DFT results

With HSE06, we obtain for monoclinic C₂N₂O₂Sr [P2₁/c] a calculated energy band gap of 3.74 eV.

With r2SCAN+rVV10, we obtain for hexagonal GeMn₂Te₃ [P6₃/mmc] a cell volume per atom of 24.9 Å³/atom.

Calculations on orthorhombic Cu₈Mn₅Sb [Cmmm] with r2SCAN+rVV10 yield a mass per unit volume of 8.03 g cm⁻³, a cohesive energy E_c of 3.81 eV atom⁻¹ and a total density of states (TDOS) at E_F of 0.42 per eV per atom.

Calculations on FeMo2O4 [Cmcm] with r2SCAN+U yield a calculated energy band gap of 2.59 eV.

Calculations on rhombohedral As₃Be₃Y [R3̄] with r2SCAN yield a cell volume per atom of 17.9 Å³/atom.

With PBE, we obtain for orthorhombic FeH₅La [Immm] a cell volume per atom of 8.9 Å³/atom.

With r2SCAN, we obtain for tetragonal CaGe₃Pt [I4mm] a shear modulus μ of 28 GPa and a Young's modulus E of 78 GPa.

Calculations on elpasolite Cl₆Cs₂KSc with r2SCAN+rVV10 yield a mass per unit volume of 2.96 g cm⁻³, a formation energy ΔE_cp relative to the most competing phases of -5 meV/atom and a cohesive energy E_c of 3.94 eV atom⁻¹.